{"formula": "one O atom on free-standing graphene with a divacancy whose 4 rim atoms each carry one H", "xc": "HSE06-D3(BJ) on r2SCAN+rVV10 geometries", "remark": "r2SCAN+rVV10 missed the one such barrier measured; a trap on the path costs more to leave; only between two bound sites, not for getting free; partly strain, at r2SCAN+rVV10's lattice constant", "barrier to pass through the sheet from where it lands [eV]": 1.40}